DFT results

A neutral C vacancy in rock-salt HfC (Fm-3m) (32-atom cell, C-rich) was studied in MACE-MPA-0 (machine-learned potential), where its formation energy equals 1.50 eV.
Within GGA-PBE, a neutral Ti vacancy (next to 2 C and 4 N) in Ti4CN3 (Pm-3m) (32-atom cell, from the pure elements) (remark: doubtful: it includes the strain energy of another functional's geometry) is found to have a formation energy of 4.59 eV.
Within LAK, neutral antisite titanium on the hafnium sublattice in Ti2HfCN2 (Imm2, No. 44) (30-atom cell, from the pure elements) (remark: doubtful: it includes the strain energy of another functional's geometry) is found to have a formation energy of -0.04 eV.
Neutral interstitial hydrogen in Rb2BrI (P4/mmm, No. 123) (32-atom cell, from the pure elements) was studied in DFT-LDA (remark: doubtful: it includes the strain energy of another functional's geometry), where its formation energy equals 2.26 eV.